PET-MAD-S 1.6 (machine-learned potential) run on inverse perovskite BaF3Li finished: formation energy per atom = -3.84 eV atom⁻¹
vdW-DF-cx run on HfN3SnTi (I4mm) (remark: doubtful: it includes the strain energy of another functional's geometry) finished: formation energy per atom = -1.19 eV atom⁻¹